Formula; Space group; System; Theory; Remark; Surface energy per unit area [J m⁻²]
rock-salt YN; -; (110) surface, slab thickness = 8.7 Å; DFT-PBEsol; doubtful: it includes the strain energy of another functional's geometry; 2.47
Cd2SeTe; P3m1; (11-20) surface, 4.5 Å film; DFT (LDA); -; 0.30
TiNbO4; Cmmm, No. 65; (100) surface, slab thickness = 9.9 Å; DFT-PBE; doubtful: it includes the strain energy of another functional's geometry; 0.76
Co6Ir; C2/m, No. 12; (100) surface, slab thickness = 4.1 Å; DFT-PBEsol; -; 2.58
NiCoSi2; Pmn21, No. 31; (010) surface, slab thickness = 15.6 Å; PET-OMat-S (machine-learned potential); -; 2.35
2H-CuScO2; -; (11-20) surface, slab thickness = 6.4 Å; rigid-ion Morse (force field); -; 1.13
Al2NiCo; P4/mmm, No. 123; (110) surface, slab thickness = 4.0 Å; MEAM (force field); -; 1.34
TlKCl2; P-3m1, No. 164; (10-10) surface, slab thickness = 15.0 Å; PBE+D4; doubtful: it includes the strain energy of another functional's geometry; 0.22